Computed values

## InGa5P3Sb3 in P1, no. 1, neutral antimony-site vacancy (site 3 of 3), vs. pure elements, 24 atoms/cell
r²SCAN results
defect formation energy: 2.72 eV

## YSc5N6 in P4/mmm, no. 123, neutral yttrium-on-scandium antisite defect (site 3 of 3), vs. pure elements, 48 atoms/cell
r²SCAN results
defect formation energy: 0.83 eV

## Pd2NiZn in Fm-3m, no. 225, neutral zinc-site vacancy, vs. pure elements, 32 atoms/cell
r²SCAN results
remark: doubtful: the run may have ended in a false, metastable or unconverged electronic or spin state
defect formation energy: 2.13 eV

## MgIr2In in Fm-3m, no. 225, neutral indium-site vacancy, vs. pure elements, 32 atoms/cell
PET-OMat-S (machine-learned potential) results
defect formation energy: 4.03 eV

## CaInGaF6 in P312, no. 149, neutral hydrogen in an interstitial position, vs. pure elements, 27 atoms/cell
r²SCAN results
defect formation energy: 1.56 eV

## Mn2CoSb in F-43m, neutral Sb vacancy, 32-atom cell, from the pure elements
optPBE-vdW results
remark: doubtful: it includes the strain energy of another functional's geometry
defect formation energy: 1.80 eV

## Pb4CdSTe4 in C2/m, neutral Te vacancy (next to 3 Cd and 3 Pb), 30-atom cell, from the pure elements
HSE06 results
remark: doubtful: it includes the strain energy of another functional's geometry
defect formation energy: 2.08 eV

## V6PtNi in Pm-3, no. 200, neutral nickel-on-platinum antisite defect, vs. pure elements, 32 atoms/cell
PET-OMat-S (machine-learned potential) results
defect formation energy: 1.06 eV

## Ga7As5Sb2 in P1, no. 1, neutral gallium-on-arsenic antisite defect (site 3 of 5), vs. pure elements, 28 atoms/cell
TM results
remark: doubtful: it includes the strain energy of another functional's geometry
defect formation energy: 1.70 eV

## ScIr2Ga4 in R-3m, no. 166, neutral gallium-site vacancy (11-fold site), vs. pure elements, 49 atoms/cell
BEEF-vdW results
remark: doubtful: it includes the strain energy of another functional's geometry
defect formation energy: 1.24 eV

## ordered Sc0.25Al0.75N in Amm2, no. 38, neutral oxygen in an interstitial position, vs. pure elements, 64 atoms/cell
PBEsol results
remark: doubtful: the cell isn't fully relaxed
defect formation energy: -0.09 eV

## Ga3Al3N5P in Pm, no. 6, neutral gallium-site vacancy (site 2 of 3), vs. pure elements, 24 atoms/cell
HSE06 results
remark: doubtful: it includes the strain energy of another functional's geometry
defect formation energy: 2.55 eV

## SrMg6Zn4 in P-6m2, neutral Mg interstitial, 33-atom cell, from the pure elements
r²SCAN results
defect formation energy: 1.74 eV

## In3Te in R-3m, no. 166, neutral carbon in an interstitial position, vs. pure elements, 28 atoms/cell
SevenNet-0 (machine-learned potential) results
defect formation energy: 2.61 eV

## CsTaP2O8 in C2/m, no. 12, neutral cesium-site vacancy, vs. pure elements, 48 atoms/cell
mBEEF results
remark: doubtful: it includes the strain energy of another functional's geometry
defect formation energy: 6.80 eV

## Ti5Ga2Sn in Fmmm, neutral Sn vacancy, 32-atom cell, from the pure elements
MACE-MPA-0 (machine-learned potential) results
defect formation energy: 3.84 eV

## VNi in P4/nmm, no. 129, neutral nickel-site vacancy, 32-atom cell, Ni-rich growth conditions
BLYP results
remark: doubtful: it includes the strain energy of another functional's geometry
defect formation energy: 1.12 eV

## Hf2ZrCo2Si3 in Cmcm, no. 63, neutral silicon-site vacancy (next to 3 Co, 4 Hf, 1 Si and 1 Zr), vs. pure elements, 48 atoms/cell
r²SCAN+SOC results
defect formation energy: 3.33 eV

## MgHgZnSe3 in P3m1, no. 156, neutral fluorine in an interstitial position, vs. pure elements, 24 atoms/cell
r²SCAN+SOC results
defect formation energy: -2.79 eV

## Ca2Pt6Si3 in P31m, neutral Ca vacancy, 33-atom cell, from the pure elements
HSE06 results
remark: doubtful: it includes the strain energy of another functional's geometry
defect formation energy: 3.90 eV

## SnSi3C in C2/m, neutral Si vacancy (next to 1 C), 30-atom cell, from the pure elements
optB86b-vdW results
remark: doubtful: it includes the strain energy of another functional's geometry
defect formation energy: -1.54 eV

## Rh4PtGa5 in P4/mmm, neutral Pt vacancy, 40-atom cell, from the pure elements
SevenNet-l3i5 (machine-learned potential) results
defect formation energy: 0.75 eV

## Mo2VReTe8 in Imm2, no. 44, neutral tellurium-site vacancy (site 4 of 4), vs. pure elements, 24 atoms/cell
r²SCAN results
remark: doubtful: it includes the strain energy of another functional's geometry
defect formation energy: 1.54 eV

## Ni6InSn in P-6m2, neutral Ni vacancy (site 2 of 2), 24-atom cell, from the pure elements
PET-OMat-S (machine-learned potential) results
defect formation energy: 0.83 eV